Calculated properties

formula, symmetry, case, functional, remark, energy relative to the Pm ordering with 47% unlike pairs [meV per atom]
FePtCuNi2, Pm, Pm order with 43% unlike pairs, r2SCAN meta-GGA, doubtful: it includes the strain energy of another functional's geometry, -4.392